At the DFT (LDA) level, monoclinic Ag2GeS3 (No. 9) shows a formation energy of -0.29 eV/atom. Measurements on Ag2GeS3 (Cmc21) find a formation enthalpy of -198 kJ/mol (298 K, EMF).
According to DFT-r2SCAN, Cr3Si-type PtNb3 (+2% biaxial strain in (001), no Poisson relaxation) has a density of states within about 0.2 eV of the Fermi level of 1.234 states/eV per atom, an energy relative to the unstrained cell of 20.50 meV/atom and a mean in-plane stress, positive in tension of 9.480 GPa.
According to WC, KYHf2O6 (P4/mmm) has a computed smallest direct gap of 3.320 eV.
According to rev-vdW-DF2, hexagonal GST (under uniaxial strain of -1% in the [11-20] direction) has a mean transverse strain of 0.302 %.